Computed values

Compound; Space group; System; Theory; Unit-cell parameter a [Å]; Cell parameter along the c axis [Å]; Mean dopant-site bond length (CN = 12) [Å]; ΔV/V (per-atom volumes) [%]
HfZr3; P63/mmc; Ta substituting for Hf, 1 in 6; PBEsol; 6.333; 5.074; 3.111; -0.840